Q: What does r²SCAN give for a neutral Cu vacancy in Cu2ZnSiSe4 in I-42m (Cu-rich)?
A: The defect formation energy is 0.06 eV.

Q: What does r²SCAN give for a neutral carbon vacancy defect (Vac_C) in UNbC₂ in R3̄m (μ_C at the C-rich limit)?
A: The defect formation energy is 1.59 eV.

Task: estimate the r²SCAN result for a neutral oxygen vacancy defect (Vac_O) in quadruple perovskite NaMn₇O₁₂ in Im3̄ (μ_O at the O-rich limit).
Answer: defect formation energy 3.42 eV

Q: What does r²SCAN give for a neutral iron vacancy defect (Vac_Fe) in FeIr₃ in Pm3̄m (μ_Fe at the Fe-rich limit)?
A: The defect formation energy is 2.57 eV.

Q: What does r²SCAN give for a neutral cadmium vacancy defect (Vac_Cd) in Mg₂PdCd₂ in I4/mmm (μ_Cd at the Cd-rich limit)?
A: The defect formation energy is 0.47 eV.

Task: estimate the r²SCAN result for a neutral niobium vacancy defect (Vac_Nb) in Nb₅Pt₃ in P6₃/mcm (μ_Nb at the Nb-rich limit).
Answer: defect formation energy 1.68 eV

Q: What does r²SCAN give for a neutral Ti vacancy in Ti2Ir6B in Fm-3m (Ti-rich)?
A: The defect formation energy is 4.09 eV.

Q: What does r²SCAN give for a neutral silver vacancy defect (Vac_Ag) in Ag₂HgGeS₄ in Pc (μ_Ag at the Ag-rich limit)?
A: The defect formation energy is 0.94 eV.

Task: estimate the r²SCAN+rVV10 result for a neutral Te vacancy in Li2TeCl6 in P321 (Te-rich).
Answer: defect formation energy 5.50 eV

Q: What does r²SCAN give for a neutral N vacancy in YWN2 in Pnma (N-rich)?
A: The defect formation energy is 2.30 eV.

Task: estimate the r²SCAN result for a neutral oxygen vacancy defect (Va_O) in high-temperature trivanadium pentoxide (μ_O at the O-rich limit).
Answer: defect formation energy 5.31 eV

Q: What does r²SCAN give for a neutral carbon vacancy defect (Vac_C) in Hf₅TaC₆ in C2/m (μ_C at the C-rich limit)?
A: The defect formation energy is 1.41 eV.

Q: What does r²SCAN give for a neutral S vacancy in ScSiS3 in P-31m (S-rich)?
A: The defect formation energy is 3.31 eV.

Task: estimate the r²SCAN result for a neutral oxygen vacancy defect (Vac_O) in Ba₄Ir₂O₉ in P321 (μ_O at the O-rich limit).
Answer: defect formation energy 2.69 eV

Task: estimate the r²SCAN+rVV10 result for a neutral Al vacancy in CsAlO2 in Fd-3m (Al-rich).
Answer: defect formation energy 13.73 eV

Q: What does r²SCAN+U give for a neutral oxygen vacancy defect (Vac_O) in ZnNi₉O₁₀ in P1̄ (μ_O at the O-rich limit)?
A: The defect formation energy is 4.64 eV.